Computed values

r2SCAN+SOC gives the (11-20) surface of VTa2NbC4 (space group R-3m) (6.2 Å film) a work function of 4.13 eV.